Computed values

| Compound | Symmetry | System | Functional | Remark | Result |
|---|---|---|---|---|---|
| alpha-TeO2 | - | substitutional Sb impurity at the Te site | DFT-HSE06 | the host's gap may be too narrow; not checked against measurements | transition level above valence band (+1/-1) 1.15 eV; transition level below conduction band (+1/-1) 3.06 eV |
| gas-phase oxidative addition MoHCp(CO)2 + NH3 → MoH2(NH2)Cp(CO)2 | - | - | transition-state theory with Eckart tunneling on ωB97M-V//ωB97X-D3(BJ) | this method missed its lab check on rates; may be far slower at low pressure; the pair may be trapped as a complex | log10 of the reaction probability per collision (100 °C, high-pressure limit) -8.7; log10 of the reaction probability per collision (200 °C, high-pressure limit) -7.9; log10 of the reaction probability per collision (300 °C, high-pressure limit) -7.3; log10 of the reaction probability per collision (400 °C, high-pressure limit) -6.8 |
| substitutional Cl on the N site (Cl_N) in freestanding monolayer h-BN | - | - | DFT-HSE06 | such sites, shapes and spins missed their lab check | net spin moment (charge 0) 0.0 μB; distance from the Cl atom to its nearest neighbour, B (charge 0) 1.81 Å; Bader charge of the Cl atom (charge 0) -0.75 e; net spin moment (charge -1) 1 μB; distance from the Cl atom to its nearest neighbour, B (charge -1) 1.85 Å; Bader charge of the Cl atom (charge -1) -0.78 e |
| amorphous Al2O3 with 7.2 OH/nm² | - | reaction O-H* + GaMe3 → O-GaMe2* + CH4 (GaMe3 = trimethylgallium), A = 1.11 nm² per cell | ωB97M-V//r2SCAN+rVV10 | r2SCAN+rVV10 missed its lab check on barriers; one patch of a glass that a learned potential made; the slab has a lower form | transition-state energy (relative to the separated reactants) -0.73 eV |
| amorphous indium gallium zinc oxide with an atomic ratio of In:Ga:Zn = 1:1:4 | - | O atom (neighbours Zn at 1.92 Å (which has 4 O), Zn at 1.97 Å (4 O), Zn at 1.98 Å (4 O), Zn at 1.99 Å (4 O)), undefected host, quenched structure no. 2, broadening width 1 eV, energies corrected to reproduce the experimental peak in ZnO | r2SCAN with half a core hole | not checked against measurements; a learned potential made the glass | peak cross-section of the O K-edge absorption (1st of 3 peaks) 1.23 Mb; peak cross-section of the O K-edge absorption (2nd of 3 peaks) 0.94 Mb; peak cross-section of the O K-edge absorption (3rd of 3 peaks) 0.64 Mb |
| gaseous SiF(OMe)2 | - | name: fluorodimethoxosilicon | r2SCAN-D4//ωB97X-D3(BJ) | not checked against measurements | vertical ionization energy 8.39 eV; adiabatic ionization energy 7.02 eV; vertical electron affinity 0.62 eV; adiabatic electron affinity 1.49 eV; anion vertical detachment energy 2.33 eV |
| reaction Ru(CH2CHCH2)2(cod)* → Ru(cyclo[CCH2CH2CHCHCH2CH2CH])(CH2CHCH2)2* + H* on Ru(0001) | - | cod: 1,5-cyclooctadiene | RPBE//rev-vdW-DF2 | it probably has a faster way to split; the reactant is unbound in this method, so this means little | activation barrier from the adsorbed reactant 1.20 eV |
| silicon (111) surface, initially bare with a (2×2) adatom and rest-atom structure, with 5.2 × 10¹⁴ H atoms/cm² adsorbed | - | reaction H(g) → H(surface), surface area of 1.53 nm² per cell | HSE06//r2SCAN+rVV10 | r2SCAN+rVV10 missed its lab check on metals; a rebuilt layer, which a real surface needn't reach | mean reaction energy (from zero up to this coverage) -3.26 eV |
| α-quartz SiO2 | P3221 | B on Si's site next to Mg on Si's site, charge -2, spin 1/2, about C1 symmetry, nucleus: Si with 4 O at 1.59 to 1.63 Å, 3.09 Å from the atom with the most spin | r2SCAN on HSE06 geometries | - | net spin on the atom (in its Voronoi cell) -0.001 electrons |
| amorphous SiO_x (x = 1.5) in a supercell of composition Si44O66 | - | reaction Si-Si + HF → Si-F + H-Si of one molecule with one Si-Si bond, breaking one 2.42 Å bond picked to give a low-energy transition state, where the target Si bonds to 2 O and 2 Si and the outgoing Si to 2 O and 2 Si, making angles of 101°, 105° and 125° with the bond being broken | PBE0-D3(BJ) on r2SCAN+rVV10 geometries | the same calculation in r2SCAN+rVV10 missed its lab check on reaction energies; the glass is a bond-switching model | reaction energy (from the free gas and the empty glass, negative if favourable) -1.60 eV |
| amorphous In-Ga-Zn oxide (In:Ga:Zn = 2:1:2) | - | Zn atom (with a share of the trapped electrons; neighbours O at 1.95, 2.00 and 2.09 Å; nearest metal Zn at 2.50 Å; 1.59 Å from the defect) at an O vacancy (charge 0; the missing O was bonded to 1 In, 1 Ga and 2 Zn; nearest metals Zn at 1.6 Å, Ga at 1.8 Å, Zn at 1.8 Å, In at 2.9 Å and Zn at 3.4 Å) | DFT-r2SCAN | not checked against measurements; a learned potential made the glass; with the core hole its sign may differ | initial-state Zn 1s binding-energy shift (relative to its element's mean in the defect-free film) 0.59 eV; initial-state Zn 1s binding-energy shift (relative to the same atom without the defect) 0.56 eV |
| IrAl | Pm-3m | self-supporting film (orientation (110), thickness 0.85 nm), 4-atomic-layer-thick film | DFT-r2SCAN | - | relaxed interlayer spacing (layers 1 and 2 from the top) 2.126 Å; relaxed interlayer spacing (layers 2 and 3 from the top) 2.099 Å; relaxed interlayer spacing (layers 3 and 4 from the top) 2.126 Å |
| isolated neutral Kr–La atom pair | - | lowest electronic state found, relative to the separated-atom limit | scalar-relativistic r2SCAN | not checked against measurements | interaction energy (0.8 Å apart) 591.0 eV; interaction energy (0.9 Å apart) 378.7 eV; interaction energy (1 Å apart) 254.6 eV |
| gaseous GaH2F | - | - | r2SCAN+rVV10 | - | dimerisation energy (per dimer, negative if bound) -1.85 eV |
| Co (0001), bare | - | reaction Hf(NMe2)4 → Hf(NMe2)3* + NMe2* (Hf(NMe2)4 = tetrakis(dimethylamido)hafnium) at a full inhibitor layer of bis(dimethylamino)dimethylsilane (bound by SiMe2(NMe2)2 → SiC6H17N2* + ½ H2; 0.7 per nm²), A = 1.47 nm² per cell | r2SCAN+rVV10 | an unconfirmed saddle; the inhibitors move aside, over an unknown barrier | Bader charge of the reacting Co atom at the transition state 0.22 e; Bader charge of the reacting Hf atom at the transition state 2.24 e; Bader charge of the reacting N atom at the transition state -1.11 e |
| NH3* + I* -> NH2* + HI* on Ir (111) | - | - | optB88-vdW//rev-vdW-DF2 | the same calculation in rev-vdW-DF2 missed its lab check; no saddle, and the path may rise further | energy of the proposed path's top above the separately adsorbed reactants 2.65 eV |
| HfO2/SiO2 on strained Si0.75Ge0.25(001) lattice-matched in plane to Si | - | O atom (bonded to 1 Si at 1.61 Å and 2 Hf at 2.11 to 2.26 Å; 0.4 Å into the amorphous SiO2 from the SiO2/HfO2 interface nearest the channel's lower face) in a stack | r2SCAN ΔSCF on HSE06 geometries | atoms' shifts narrowly missed their lab check; one small model of the interface; the alloy is an ordered stand-in | core-level O 1s binding-energy shift (relative to the mean line inside the amorphous SiO2 on the channel's upper face) -0.38 eV |
| gaseous LaH(vinyl) | - | name: hydrido(vinyl)lanthanum | ωB97M-V//ωB97X-D3(BJ) | not checked against measurements | adiabatic electron affinity 0.66 eV |
| SiH2(NMe2)2 adsorbed on bare NiSi(010), in the setting Pnma, whose b is the shortest axis | - | molecular adsorption, coverage 0.89 nm⁻² | rev-vdW-DF2 | not checked against measurements; may include a relaxation of the slab itself; the thin slab distorts; the surface is metastable, as it has a lower form | adsorption energy (negative if bound) -2.11 eV |
| V_O near the a-Al2O3/a-InGa3Zn2O8 interface | - | with the Fermi level at the a-InGa3Zn2O8 VBM and O2 molecules as reference state, 1.6 Å into a-InGa3Zn2O8 from interface 2, bonds to 1 gallium and 2 zinc | HISS | one site in one model; not checked against measurements | formation energy (charge +1) 0.80 eV; formation energy (charge 0) 3.96 eV |
| beta-SiC | - | substitutional Co impurity at the C site, charge state +1, Co relaxed off-center, resembling an interstitial–vacancy pair | DFT-r2SCAN | - | distance from Co to Si (the 3 nearest Si among the neighbors of Co and of its starting site) 2.08 Å; stretching force constant between Co and Si (the 3 nearest Si among the neighbors of Co and of its starting site) 13.0 eV/Å²; distance from Co to C (the 3 nearest C among the neighbors of Co and of its starting site) 2.19 Å; stretching force constant between Co and C (the 3 nearest C among the neighbors of Co and of its starting site) 3.3 eV/Å²; distance from Co to Si (the 4th nearest Si among the neighbors of Co and of its starting site) 3.10 Å; stretching force constant between Co and Si (the 4th nearest Si among the neighbors of Co and of its starting site) -3.4 eV/Å² |
| amorphous HfO2 with 6.7 OH/nm² | - | (cyclopentadienyl)tris(dimethylamido)hafnium adsorbed on a full inhibitor layer of iodoethane (bound by EtI → C2H5* + I*; 1.7 per nm²), less one molecule per cell,, A = 1.19 nm² per cell | optB88-vdW//r2SCAN+rVV10 | not checked against measurements; one patch of a glass that a learned potential made | molecular adsorption energy (negative if bound) -1.55 eV |
| isolated neutral Ti–Ru atom pair | - | lowest-energy spin-unrestricted solution found | scalar-relativistic r2SCAN | - | net number of unpaired spins (1.4 Å apart) 0.00; net number of unpaired spins (1.5 Å apart) 0.00; net number of unpaired spins (1.6 Å apart) 0.00 |
| the gas-phase dissociative electron attachment e⁻ + GeMe3(OSiH3) → GeMe2(OSiH3) + CH3⁻ | - | - | ωB97M-V//ωB97X-D3(BJ) | not checked against measurements | thermochemical threshold energy at 0 K 3.39 eV |
| amorphous oxide of Ga and Zn in the atomic ratio 5:1 | - | Ga atom (bonded to 4 O at 1.83 to 1.88 Å), pristine structure from quench run 2 | DFT-r2SCAN | such values missed their lab check; a learned potential made the glass | quadrupole coupling C_Q of ⁷¹Ga 20.0 MHz; field-gradient asymmetry η 0.41 |
| a-InGaZnO4 model prepared by cooling at 3 K/ps | - | Zn atom (bonded to 4 O at 1.95 to 2.02 Å), pristine structure from quench run 7 | HSE06 on r2SCAN geometries | such values missed their lab check; a learned potential made the glass | quadrupole coupling C_Q of ⁶⁷Zn 9.8 MHz |
| N2 on 2×1-reconstructed Si0.5Ge0.5(100) with both atoms of each dimer capped by one H | - | molecular adsorption, coverage 0.82 nm⁻² | r2SCAN+rVV10 | one random arrangement of the alloy | net Bader charge on the adsorbate -0.02 e; vacuum level shift on adsorption 0.02 eV |
| reaction RuS2⁺(g, rearranged) → RuS⁺(g) + S(g) | - | - | ωB97M-V//ωB97X-D3(BJ) | not checked against measurements; unsure, as CCSD(T) disagrees; spin-contaminated; a ground state's spin is unsure | dissociation energy at 0 K 4.39 eV |
| polar Pca2_1 Hf0.5Zr0.5O2(111) slab between the (0001) faces of two ruthenium electrodes shorted together | - | 6 cation planes thick, ordered alloy, hcp Ru strained to fit the film, abrupt single-domain model, polarization counted from cubic fluorite, with 1/2 N added for each outermost cation at its top interface | PBEsol with a finer k-mesh on r2SCAN+rVV10 geometries | not checked against measurements | energy difference between the polarities (polarized up minus down) -0.45 J/m² |
| the reaction SiClF2* → SiClF* + F* on Si-terminated NiSi2(111) | - | - | rev-vdW-DF2 | - | Si-F distance in the transition state (breaking bond) 1.82 Å; magnitude of the transition state's imaginary frequency (rigid slab) 85 cm-1; net Bader charge on the adsorbate in the transition state -0.39 e; zero-point correction to the forward barrier -0.03 eV |
| MgAl2O4 spinel | Fd-3m | Hf on Mg's site, with the pure elements as reservoirs | r2SCAN with HSE06 band edges | not checked against measurements | formation energy with Fermi level in mid gap -0.02 eV; most stable charge with Fermi level in mid gap 2 e |
| gas-phase DEA reaction IrI4 + e⁻ → IrI3 + I⁻ | - | - | PBE0-D3(BJ)//ωB97X-D3(BJ) | not checked against measurements; a ground state's spin is unsure | thermochemical threshold energy at 0 K -0.90 eV |